Simulation summary

Sn2ZnNa2As4 [P-4m2, #115]
functional: r2SCAN+rVV10
formation energy per atom: -0.3 eV atom⁻¹

Ga3Hf6Ge5Si2Te2 [I-4m2, #119]
functional: r2SCAN+rVV10
magnetization M: 0.0 μ_B/atom

PtNiW [Pnma, #62], (100)-oriented surface, no spin
functional: r2SCAN
workfunction: 4.7 eV

V4Ti3RhS14 [P3, #143]
functional: r2SCAN
G-modulus: 36 GPa
Young's modulus of elasticity: 89 GPa

HfSnO3 [P21/c]
functional: HSE06
atomic volume: 16 Å³ per atom

GeAs2Te4 [P63mc]
functional: rev-vdW-DF2
formation energy per atom: 0.0 eV atom⁻¹

IrAs2 [Fdd2]
functional: r2SCAN
magnetization M: 0.0 μ_B/atom

MgAg2SiTe4 [I-42m, #121]
functional: G0W0@r2SCAN (with r2SCAN's spin-orbit coupling added)
calculated min. direct gap (G0W0, incl. SOC): 1.45 eV
lowest direct bandgap relative to the fundamental bandgap (one-shot GW with spin-orbit interaction): 0.00 eV

Nb2C [P-3m1, #164], (0001)-oriented surface
functional: r2SCAN+rVV10
surface energy: 2.9 J/m²

Na2ThOs4Si2P2 [I4/mmm]
functional: r2SCAN
crystallographic density Dx: 9.84 g/cm3
formation energy with respect to competing phases: 26 meV atom⁻¹
E_coh per atom: 5.75 eV atom⁻¹
D(EF): 0.38 per eV per atom

Ti6InGa [P-6m2]
functional: PBEsol
mean formation energy of a set of vacancies: 2.15 eV

Co7CaF16 [I422, #97]
functional: HSE06
calculated band gap Eg: 5.5 eV

In4SbAs3 [Pmn21]
functional: HSE06
calculated band gap Eg: 0.4 eV

AlCsTe2 [I-42d, #122]
functional: HSE06
calculated minimum direct band gap: 2.99 eV
calculated band gap with SOC: 2.82 eV

VSbO5 [Pnma]
functional: r2SCAN+U+rVV10
formation energy per atom: -1.9 eV atom⁻¹

V5Y6SiO24 [I-4m2, #119]
functional: r2SCAN+U
formation energy per atom: -3.2 eV atom⁻¹

Co2P [Pnma, #62], (210)-oriented surface
functional: r2SCAN
remark: on (210), nearest to Co
H2O dissociation barrier starting from the gas-phase molecule at the r2SCAN level: 0.48 eV
r²SCAN barrier height ΔE‡ for dissociating adsorbed H2O: 0.97 eV
H2O dissociation TS energy (r2SCAN): 0.48 eV
final-state energy for H2O dissociation onto adjacent sites (r2SCAN): -0.39 eV

Pd5LaCs2As2 [Cmcm, #63]
functional: r2SCAN
calculated band gap Eg: 0.0 eV

Sc2HfPb2N2 [P-3m1]
functional: r2SCAN
crystallographic density Dx: 9.41 g/cm3
formation energy with respect to competing phases: 104 meV atom⁻¹
E_coh per atom: 5.48 eV atom⁻¹
D(EF): 0.62 per eV per atom

CuCo2Te [P-3m1, #164], (0001)-oriented surface
functional: r2SCAN
workfunction: 4.4 eV

Ca3CdO8 [P2, #3]
functional: r2SCAN
crystallographic density Dx: 4.08 g/cm3
E_coh per atom: 4.26 eV atom⁻¹

alpha-AgVO3 [C2/c]
functional: r2SCAN+U
crystallographic density Dx: 4.75 g/cm3
formation energy with respect to competing phases: 7 meV atom⁻¹
measured: AgVO3 (orthorhombic): density 5200 kg/m³

SnLiN [P63mc, #186], (10-12)-oriented surface
functional: r2SCAN+rVV10
remark: may be polar
surface energy: 0.8 J/m²

Mo3Li2S4 [P-1, #2]
functional: r2SCAN
crystallographic density Dx: 4.80 g/cm3
formation energy with respect to competing phases: 7 meV atom⁻¹
E_coh per atom: 4.62 eV atom⁻¹

ZnCd4S5 [R3m, #160]
functional: r2SCAN+rVV10
G-modulus: 18 GPa
Young's modulus of elasticity: 49 GPa

GdLiGe30Te24Se8 [P1, #1]
functional: HSE06
calculated band gap Eg: 0.5 eV

LaTiTaO6 [P-31m]
functional: G0W0@r2SCAN, before the exciton
calculated G0W0 band gap without excitonic effects: 5.16 eV

Sn7PbSr8K8HCl38F [P1, #1]
functional: r2SCAN+rVV10
G-modulus: 13 GPa
Young's modulus of elasticity: 35 GPa

GaRuThH2 [P63/mmc, #194]
functional: r2SCAN
formation energy per atom: -0.6 eV atom⁻¹

TeSe [P3121, #152]
functional: HSE06
calculated minimum direct band gap: 1.09 eV
measured: Se0.5Te0.5 (alloy, P3121): optical gap 0.75 eV (approximate, nominal composition, optical absorption)

W2Na2O7 [P21/c, #14]
functional: r2SCAN
bulk modulus K: 51 GPa

Re4ScN3 [P-6m2, #187]
functional: r2SCAN
atomic volume: 11 Å³ per atom